First-principles data

harmonic transition-state theory on r2SCAN+rVV10//rev-vdW-DF2 run on Zr(CH₂)(CH₃)* → Zr(CH₃)* + CH₂* on the Si-terminated ZrSi₂(021) surface (c < a < b) (remark: the same calculation in rev-vdW-DF2 missed its lab check on barriers; the barrier may be too low, as DFT didn't follow the whole path) finished: log10 of the forward rate constant in s⁻¹ (200 °C) = -0.9, log10 of the forward rate constant in s⁻¹ (300 °C) = 1.5, log10 of the forward rate constant in s⁻¹ (400 °C) = 3.2, log10 of the backward rate constant in s⁻¹ (300 °C, per site at unit coverages) = 4.3
harmonic transition-state theory on RPBE//rev-vdW-DF2 run on the reaction MoO2(C2H4)Cl* → MoO2Cl* + C2H4* on Mo(110) finished: log10 of the forward rate constant in s⁻¹ (200 °C) = 6.8, log10 of the forward rate constant in s⁻¹ (300 °C) = 8.0, log10 of the forward rate constant in s⁻¹ (400 °C) = 8.8, log10 of the backward rate constant in s⁻¹ (300 °C, per site at unit coverages) = 4.0
harmonic transition-state theory on r2SCAN+rVV10//rev-vdW-DF2 run on CHCHCHCHCO + O → CCHCHCHCO + OH reaction with all species adsorbed on Co(0001) (remark: the same calculation in rev-vdW-DF2 missed its lab check on barriers) finished: log10 of the forward rate constant in s⁻¹ (200 °C, per site at unit coverages) = 3.0, log10 of the forward rate constant in s⁻¹ (300 °C, per site at unit coverages) = 4.8, log10 of the forward rate constant in s⁻¹ (400 °C, per site at unit coverages) = 6.1
harmonic transition-state theory on rev-vdW-DF2 run on CHCHCCH₂O + O → CHCHCCHO + OH reaction with all species adsorbed on Ru(101̄5) (remark: this method missed its lab check on barriers) finished: log10 of the forward rate constant in s⁻¹ (200 °C, per site at unit coverages) = -2.6, log10 of the forward rate constant in s⁻¹ (300 °C, per site at unit coverages) = 0.2, log10 of the forward rate constant in s⁻¹ (400 °C, per site at unit coverages) = 2.2, log10 of the backward rate constant in s⁻¹ (300 °C, per site at unit coverages) = -0.8
harmonic transition-state theory on optB88-vdW//rev-vdW-DF2 run on the reaction CH2CCHC* → CHCCHC* + H* on Al/Ir-terminated IrAl(110) (remark: the same calculation in rev-vdW-DF2 missed its lab check on barriers) finished: log10 of the forward rate constant in s⁻¹ (200 °C) = 5.5, log10 of the forward rate constant in s⁻¹ (300 °C) = 7.0, log10 of the forward rate constant in s⁻¹ (400 °C) = 8.0, log10 of the backward rate constant in s⁻¹ (300 °C, per site at unit coverages) = 4.3
harmonic transition-state theory on RPBE//rev-vdW-DF2 run on the reaction HCN* → CH* + N* on Rh(111) finished: log10 of the forward rate constant in s⁻¹ (200 °C) = 3.4, log10 of the forward rate constant in s⁻¹ (300 °C) = 5.0, log10 of the forward rate constant in s⁻¹ (400 °C) = 6.2, log10 of the backward rate constant in s⁻¹ (300 °C, per site at unit coverages) = -0.3, log10 of the reaction probability per collision from the gas (300 °C) = -5.2
harmonic transition-state theory on rev-vdW-DF2 run on *CH₃CH₂CH₃ → *CH₃CHCH₃ + *H on Al₃Ti(110) (Al-terminated) (remark: this method missed its lab check on barriers) finished: log10 of the forward rate constant in s⁻¹ (200 °C) = -2.9, log10 of the forward rate constant in s⁻¹ (300 °C) = -0.3, log10 of the forward rate constant in s⁻¹ (400 °C) = 1.5, log10 of the backward rate constant in s⁻¹ (300 °C, per site at unit coverages) = 4.7, log10 of the reaction probability per collision from the gas (300 °C) = -13.0
harmonic transition-state theory on RPBE//rev-vdW-DF2 run on the reaction NH* + O* → OH* + N* on Al/Sc-terminated Al3Sc(111) finished: log10 of the forward rate constant in s⁻¹ (200 °C, per site at unit coverages) = -4.0, log10 of the forward rate constant in s⁻¹ (300 °C, per site at unit coverages) = -1.0, log10 of the forward rate constant in s⁻¹ (400 °C, per site at unit coverages) = 1.1, log10 of the backward rate constant in s⁻¹ (300 °C, per site at unit coverages) = 12.1
harmonic transition-state theory on RPBE//rev-vdW-DF2 run on the reaction MoO(NH2)(OH)* → MoO(NH)(OH)* + H* on Mo/N-terminated β-Mo2N(001) (remark: the program warned about an electronic state) finished: log10 of the forward rate constant in s⁻¹ (200 °C) = 0.4, log10 of the forward rate constant in s⁻¹ (300 °C) = 2.7, log10 of the forward rate constant in s⁻¹ (400 °C) = 4.4, log10 of the backward rate constant in s⁻¹ (300 °C, per site at unit coverages) = 1.5
harmonic transition-state theory on r2SCAN+rVV10//rev-vdW-DF2 run on reaction Ni(Me-amd)* → Ni* + Me-amd* on Al/Ni-terminated NiAl(110) precovered with 5.3 Al(CH3) per nm², 0.94 nm² cell, Me-amd: N,N'-dimethylacetamidinate (remark: the same calculation in rev-vdW-DF2 missed its lab check on clean surfaces' barriers; an adsorbed state may be short-lived; the saddle has no imaginary mode on a rigid slab) finished: log10 of the forward rate constant in s⁻¹ (200 °C) = 6.7, log10 of the forward rate constant in s⁻¹ (300 °C) = 7.7, log10 of the forward rate constant in s⁻¹ (400 °C) = 8.4, log10 of the backward rate constant in s⁻¹ (300 °C, per site at unit coverages) = 3.4
harmonic transition-state theory on rev-vdW-DF2 run on *CH₃CHCH → *CH₃CCH + *H on CoSi₂(111) (Si-terminated) (remark: this method missed its lab check on barriers) finished: log10 of the forward rate constant in s⁻¹ (200 °C) = 4.1, log10 of the forward rate constant in s⁻¹ (300 °C) = 5.7, log10 of the forward rate constant in s⁻¹ (400 °C) = 6.8, log10 of the backward rate constant in s⁻¹ (300 °C, per site at unit coverages) = 4.3
harmonic transition-state theory on RPBE//rev-vdW-DF2 run on reaction Si2* → 2 Si* on Si-terminated NiSi2(111) (remark: an adsorbate's atoms are at most weakly bonded to each other) finished: log10 of the forward rate constant in s⁻¹ (200 °C) = 11.9, log10 of the forward rate constant in s⁻¹ (300 °C) = 12.0, log10 of the forward rate constant in s⁻¹ (400 °C) = 12.1
harmonic transition-state theory on r2SCAN+rVV10//rev-vdW-DF2 run on reaction Ir(chd)* + O* → Ir* + cyclo[CH(O)CHCH2CH2CHCH]* on Ir(111), chd: 1,3-cyclohexadiene (remark: the same calculation in rev-vdW-DF2 missed its lab check on barriers; the saddle is only one stage's, and another may be higher; a much lower path may exist; DFT didn't follow the whole path) finished: log10 of the forward rate constant in s⁻¹ (200 °C, per site at unit coverages) = -12.1, log10 of the forward rate constant in s⁻¹ (300 °C, per site at unit coverages) = -8.0, log10 of the forward rate constant in s⁻¹ (400 °C, per site at unit coverages) = -5.1, log10 of the backward rate constant in s⁻¹ (300 °C, per site at unit coverages) = 2.8
harmonic transition-state theory on rev-vdW-DF2 run on the reaction Al(CH3CH(CH2)CH3)(Me-amd)* → Al(CH3CH(CH2)CH3)* + Me-amd* on Al-terminated RuAl(100), Me-amd: N,N'-dimethylacetamidinate (remark: this method missed its lab check on barriers) finished: log10 of the forward rate constant in s⁻¹ (200 °C) = 6.5, log10 of the forward rate constant in s⁻¹ (300 °C) = 7.9, log10 of the forward rate constant in s⁻¹ (400 °C) = 8.9
harmonic transition-state theory on r2SCAN+rVV10//rev-vdW-DF2 run on reaction Pt(acac)2* → Pt(CH3C(O)CHC(CH2)O)(acac)* + H* on Si-terminated PtSi(011) (axes b < a < c), acac: acetylacetonate (remark: the same calculation in rev-vdW-DF2 missed its lab check on barriers) finished: log10 of the forward rate constant in s⁻¹ (200 °C) = 2.8, log10 of the forward rate constant in s⁻¹ (300 °C) = 4.2, log10 of the forward rate constant in s⁻¹ (400 °C) = 5.2, log10 of the backward rate constant in s⁻¹ (300 °C, per site at unit coverages) = -22.1, log10 of the reaction probability per collision from the gas (300 °C) = 0.0
harmonic transition-state theory on RPBE//rev-vdW-DF2 run on the reaction cyclo[CH2CH2CH2CHCH2CH2CHCH]* → cod* + H* on Cu(111), cod: 1,5-cyclooctadiene finished: log10 of the forward rate constant in s⁻¹ (200 °C) = 10.1, log10 of the forward rate constant in s⁻¹ (300 °C) = 10.7, log10 of the forward rate constant in s⁻¹ (400 °C) = 11.1, log10 of the backward rate constant in s⁻¹ (300 °C, per site at unit coverages) = 5.6